- hexagonal SrAs2O6 in P63/mcm: DFT-HSE06 computed smallest direct gap 5.83 eV, computed electronic band gap E_g with SOC included 5.57 eV
- rhombohedral RbErS2 in R-3m: DFT-HSE06 (remark: 4f levels left out) computed smallest direct gap 4.05 eV, computed electronic band gap E_g with SOC included 3.20 eV